First-principles data

Ba3Sc2ZrO9 [P-3m1, no. 164], Sc-site Mg, 16.7% Mg / DFT (r2SCAN) / density of states within about 0.4 eV of the Fermi level 0.872 states/eV per atom
RhCuSe4 [P2/m, no. 10] / r²SCAN+rVV10 / density of states within about 0.4 eV of the Fermi level 0.229 states/eV per atom
ScCu6O8 [Fm-3m, no. 225], neutral O vacancy, 30-atom cell / DFT (PBEsol) / density of states within about 0.4 eV of the Fermi level 0.462 states/eV per atom
ordered Ta0.375Nb0.625As0.375P0.625 [P1, no. 1], P-site S (next to 6 Nb), 1 in 10 / DFT (r2SCAN) / density of states within about 0.4 eV of the Fermi level 0.266 states/eV per atom
hexagonal Sb2Te [P-3m1], Mn substituting for Sb (site 3 of 3), 1 in 24 / rVV10 / density of states within about 0.4 eV of the Fermi level 0.264 states/eV per atom / spin polarisation near the Fermi level 13.86 % / net spin moment of the cell 4.119 μB / largest spin moment on one atom 3.975 μB
Ba5SbP2 [Fmmm, no. 69], P-site As, 1 in 8 / DFT (PBEsol) / density of states within about 0.4 eV of the Fermi level 0.610 states/eV per atom
Cr2CoGe [F-43m, no. 216], Ge-site Sn, 1 in 8 / SOGGA (remark: doubtful) / density of states within about 0.4 eV of the Fermi level 0.951 states/eV per atom / spin polarisation near the Fermi level 69.00 % / net spin moment of the cell 8.318 μB / largest spin moment on one atom 1.790 μB
LaAu6Si2 [P4/mmm, no. 123] / BEEF-vdW / density of states within about 0.4 eV of the Fermi level 0.378 states/eV per atom
LaThPt4Si4 [C2/m, no. 12], neutral Si vacancy (site 2 of 2), 30-atom cell / DFT (r2SCAN) / density of states within about 0.4 eV of the Fermi level 0.491 states/eV per atom
YZr2Ga9 [P4/mmm, no. 123], neutral Zr vacancy, 24-atom cell / DFT (PBEsol) (remark: doubtful) / density of states within about 0.4 eV of the Fermi level 0.369 states/eV per atom
Y3Ag2Al7 [R-3m] / hybrid DFT (HSE06) / density of states within about 0.4 eV of the Fermi level 0.293 states/eV per atom / shear modulus (Hill average) 61.88 GPa / Young's modulus (Hill average) 150.6 GPa / elastic constant C11 170.4 GPa / elastic constant C12 41.14 GPa / elastic constant C13 48.94 GPa
Pt8Cu [I4/mmm, no. 139], neutral H interstitial, 27-atom cell / DFT (PBEsol) / density of states within about 0.4 eV of the Fermi level 1.214 states/eV per atom
MnRhAsO [P4/nmm, no. 129] / DFT (r2SCAN) / density of states within about 0.4 eV of the Fermi level 0.226 states/eV per atom / largest spin moment on one atom 3.943 μB
Te3As4 [R-3m] / DFT (r2SCAN) (remark: doubtful) / density of states within about 0.4 eV of the Fermi level 0.220 states/eV per atom
Cr4GeC2P [P-6m2], Se substituting for P, 1 in 4 / hybrid DFT (HSE06) / density of states within about 0.4 eV of the Fermi level 0.225 states/eV per atom / spin polarisation near the Fermi level -4.54 % / net spin moment of the cell 41.67 μB / largest spin moment on one atom 2.659 μB
Pt9Pd2Sb [P4/mmm, no. 123] / r²SCAN+D3(BJ)-ATM+SOC / density of states within about 0.4 eV of the Fermi level 1.056 states/eV per atom
LaTa2N4 [Cmcm, no. 63], La-site Y, 1 in 6 / DFT (PBEsol) / density of states within about 0.4 eV of the Fermi level 0.172 states/eV per atom
CaCu3 [R-3m], Hf substituting for Ca, 1 in 8 / SCAN+rVV10 / density of states within about 0.4 eV of the Fermi level 0.401 states/eV per atom
SrCa2Pd2 [P4/mbm, no. 127], Pd-site Pt, 1 in 12 / hybrid DFT (HSE06) / density of states within about 0.4 eV of the Fermi level 0.370 states/eV per atom
ordered LaPd2As1.5P0.5 [P-4m2, no. 115] / DFT (PBEsol) / density of states within about 0.4 eV of the Fermi level 0.365 states/eV per atom
ordered Zr0.25Ti0.75Si0.875Ge0.125 [Cm, no. 8], neutral Ti vacancy (site 5 of 5), 32-atom cell / DFT (PBEsol) / density of states within about 0.4 eV of the Fermi level 0.471 states/eV per atom
Sr2Pt4Ga3Sn [P-4m2, no. 115] / DFT (r2SCAN) / density of states within about 0.4 eV of the Fermi level 0.440 states/eV per atom
AuCuSn2 [P-3m1, no. 164], neutral Cu vacancy (next to 1 Au, 1 Cu and 6 Sn), 36-atom cell / HSE03 / density of states within about 0.4 eV of the Fermi level 0.310 states/eV per atom
AuCu4 [C2/m, no. 12], neutral Cu vacancy, 30-atom cell / EV93 / density of states within about 0.4 eV of the Fermi level 0.295 states/eV per atom